Calculated properties

cobalt disilicide [Fm-3m, no. 225], vacancy-assisted bismuth migration, on Si's site, paired with a vacancy of Si, rich limits set by the pure elements or spontaneous vacancies, ignoring other compounds; RPBE on r²SCAN geometries (remark: the same calculation in r2SCAN missed its lab check; diffusion in real samples may be far faster); activation energy of diffusion with equilibrium vacancies (Co-rich): 1.77 eV; activation energy of diffusion with equilibrium vacancies (Si-rich): 2.39 eV
intermetallic OsAl [Pm-3m, no. 221], vacancy-assisted zinc migration, on Os's site, paired with a vacancy of Os, rich limits set by the pure elements or spontaneous vacancies, ignoring other compounds; RPBE on r²SCAN geometries (remark: the same calculation in r2SCAN missed its lab check; an upper bound; diffusion in real samples may be far faster); activation energy of diffusion with equilibrium vacancies (Os-rich): 3.88 eV; activation energy of diffusion with equilibrium vacancies (Al-rich): 3.15 eV
tantalum nitride [P-62m, no. 189], vacancy-assisted chromium migration, on Ta's site, paired with a vacancy of Ta, rich limits set by the pure elements or spontaneous vacancies, ignoring other compounds; optB86b-vdW on r²SCAN geometries (remark: the same calculation in r2SCAN missed its lab check; may not be converged with the cell's size; diffusion in real samples may be far faster); activation energy of diffusion with equilibrium vacancies (Ta-rich): 7.10 eV; activation energy of diffusion with equilibrium vacancies (N-rich): 4.42 eV